PW91+U run on VNbO4 (space group P-42_1m) finished: net magnetic moment μ = 0.33 Bohr magnetons per atom
r²SCAN run on GeSi3C3Sn (space group P3m1), neutral Si monovacancy (V_Si) (next to 4 C), periodic cell with 32 atoms finished: mean radial displacement of the defect's first coordination shell (positive outward) = 0.235 Å, largest atomic shift in the host crystal = 0.304 Å
PBEsol run on CoNi3Si4 (space group Pm), Cu substituting for Ni (Cu_Ni) (site 1 of 3), 1 out of 12 finished: a = 5.132 Å, b-axis lattice constant = 3.275 Å, c-axis length = 5.602 Å, average distance from the impurity site to the 10 nearest atoms = 2.483 Å, change in average atomic volume = 0.521 %
LDA run on Mo2S3Te (space group P21/m), sheet, 2 layers finished: E_vac − E_VBM = 5.91 eV
r²SCAN run on TaWSe4, neutral Ta monovacancy (V_Ta) in a sheet, periodic cell with 36 atoms finished: work function φ = 5.46 eV
PBE+D3(BJ) run on Mo4S6TeSe (space group Cm), neutral antisite S on the Mo sublattice (S_Mo) (site 4 of 4), 24-atom simulation cell, with respect to the elemental phases finished: energy of formation = 4.91 eV
PBEsol run on TaVN2 (space group Imm2) (remark: doubtful) finished: mean density of states in a window of roughly ±0.2 eV centred on E_F = 0.092 states/eV per atom
HSEsol run on Sn2GeSeTe2(11-20) surface (space group P3m1), 6.5 Å thick finished: E_vac − E_VBM = 5.09 eV
PBE run on A-type Y2O3(11-20) surface (space group P-3m1), 3.7 Å thick finished: γ_surf = 1.14 J m-2 [expt.: Y2O3 (cubic, Ia-3): mean surface energy 1.66 J/m² (surface enthalpy)]
HSE06@PBE run on AlN(10-10) surface, 5.4 Å thick finished: calculated electronic band gap = 3.81 eV [expt.: bulk AlN (wurtzite, P63mc): band gap 6.0 eV (300 K)]
PBE run on FeNiB2(010) surface (space group P2_1/m), 7.5 Å thick (remark: doubtful: it includes the strain energy of another functional's geometry) finished: γ_surf = 2.92 J m-2
PBE run on face-centered cubic Ru(001) surface, 9.4 Å thick finished: mean density of states in a window of roughly ±0.2 eV centred on E_F = 1.503 states/eV per atom